Computed values

We ran r2SCAN with spin–orbit coupling on conduction-band electrons in trigonal TlScMo2O8 (P-3m1) and found that its Seebeck coefficient at 600 K (doping 1e+18 per cm³) is -718 μV/K, its Seebeck coefficient at 600 K (doping 1e+19 per cm³) is -520 μV/K, its Seebeck coefficient at 600 K (doping 1e+20 per cm³) is -322 μV/K and its Seebeck coefficient at 600 K (doping 1e+21 per cm³) is -132 μV/K. We ran HSE06 on conduction-band electrons in monoclinic TbMoO4Cl (C2/m) and found that its Seebeck coefficient at 600 K (doping 1e+18 per cm³) is -623 μV/K, its Seebeck coefficient at 600 K (doping 1e+19 per cm³) is -425 μV/K, its Seebeck coefficient at 600 K (doping 1e+20 per cm³) is -232 μV/K and its Seebeck coefficient at 600 K (doping 1e+21 per cm³) is -76 μV/K.